Crystal & Case & Functional & Remark & NQCC C_Q for ¹⁷O [MHz] \\
\hline
low-density amorphous structure of InGaZnO$_{4}$ at 5.53 grams per cubic centimetre & O atom (bonded to 3 In and 1 Zn; 3.26 Å from the defect) at an O vacancy (charge 0; the missing O was bonded to 2 Ga and 3 Zn; nearest metals Zn at 1.7 Å, Ga at 1.7 Å, Ga at 2.3 Å, Zn at 2.4 Å and Zn at 2.5 Å) & LAK on r2SCAN geometries & such values missed their lab check; a learned potential made the glass; the sign means little, as η is near 1 & 0.83 \\